First-principles data

Zr₂Ti₂VC₅ [R-3m], B-for-C substitution (next to 3 Ti and 3 Zr), 1-in-20 replacement by r2SCAN meta-GGA => density of states within about 0.4 eV of the Fermi level 0.252 states/eV per atom
Be12Fe [I4/mmm] by r2SCAN meta-GGA => density of states within about 0.4 eV of the Fermi level 0.196 states/eV per atom
Ca₂RhAl₃ [P6₃/mmc] by r²SCAN+D3(BJ)-ATM+SOC => density of states within about 0.4 eV of the Fermi level 0.459 states/eV per atom
Gd₄Sb₃ [I-43d], P-for-Sb substitution, 1-in-12 replacement by DFT (PBEsol) => density of states within about 0.4 eV of the Fermi level 2.804 states/eV per atom, spin polarisation near the Fermi level -74.31 %, net spin moment of the cell 119.6 μB, largest spin moment on one atom 7.244 μB
TiAg₄ [C2/m] by DFT (PBEsol) => density of states within about 0.4 eV of the Fermi level 0.766 states/eV per atom
ZrTi₃Co₄Ge₄ [Cm] by DFT (PBEsol) => density of states within about 0.4 eV of the Fermi level 0.843 states/eV per atom, energy of mixing from TiCoGe and ZrCoGe in the P63mc structure 9.806 meV/atom
YPd₂Si₂ [I4/mmm], Pt-for-Pd substitution, 10% Pt-doped by DFT-LDA => density of states within about 0.4 eV of the Fermi level 0.496 states/eV per atom
antiperovskite La₃InO [Pm-3m], Bi-for-In substitution, 1-in-8 replacement by DFT-LDA (remark: doubtful) => density of states within about 0.4 eV of the Fermi level 0.808 states/eV per atom
NbNi5 [F-43m] by r²SCAN+rVV10 => density of states within about 0.4 eV of the Fermi level 0.870 states/eV per atom
hafnium(IV) telluride [P6₃mc], neutral Te self-interstitial, 24-atom host supercell by HSE06+D3(BJ) => density of states within about 0.4 eV of the Fermi level 0.310 states/eV per atom
Y₂TaNbSi₂ [P-4m2], neutral interstitial H atom, 24-atom host supercell by BLYP => density of states within about 0.4 eV of the Fermi level 0.686 states/eV per atom
Sr₆ZnBi₂ [P31m] by optB88-vdW => density of states within about 0.4 eV of the Fermi level 0.758 states/eV per atom
SrNi₄In₂ [I4/mcm] by r2SCAN meta-GGA => density of states within about 0.4 eV of the Fermi level 0.865 states/eV per atom
Nb₄SeS₁₁ [Pm] by DFT-LDA => density of states within about 0.4 eV of the Fermi level 0.252 states/eV per atom
Mg₄Y₅Zn [P4/mmm], Ca-for-Y substitution (site 2 of 3), 10% Ca-doped by r²SCAN+SOC => density of states within about 0.4 eV of the Fermi level 0.895 states/eV per atom
HfZr₆N₇ [I4/mmm], C-for-N substitution (site 1 of 4), 7.14% C-doped by TM => density of states within about 0.4 eV of the Fermi level 0.314 states/eV per atom